Simulation summary

Compound & Space group & Functional & Result \\
\hline
AgTbAs$_{2}$ & Pnma & r2SCAN meta-GGA & electric field gradient V$_{zz}$ at Ag 0.32 ×10²¹ V/m²; electric field gradient asymmetry η at the silver nucleus 0.45 \\
C16H22F4I2N2 & P-1 & r²SCAN+rVV10 shifted to the HSE06 gap & photon energy hν at the 1 per micron onset of direct absorption 4.84 eV; calculated absorption threshold measured from the band-gap energy 0.12 eV; photon energy hν at the 10 per micron onset of direct absorption 4.90 eV; direct contribution to the absorption coefficient at 589 nm 0.00 per μm; η$_{max}$ of an ideal 0.5 μm thick solar cell (direct transitions only) 0.0 % \\
CoGaAl & Pnma & r2SCAN meta-GGA & CIE L* 70; a* value 7; colour coordinate b* 7; CIE 1976 a,b chroma 10 \\
Pt$_{3}$CoFe$_{2}$ & Cmmm & r2SCAN meta-GGA & Fe-site μ$_{spin}$ magnitude (incl. SOC) 3.31 μ_B; Co-site μ$_{spin}$ magnitude (incl. SOC) 2.18 μ_B; Pt-site μ$_{spin}$ magnitude (incl. SOC) 0.39 μ_B; total spin moment (SOC included) 9.59 μB per formula unit \\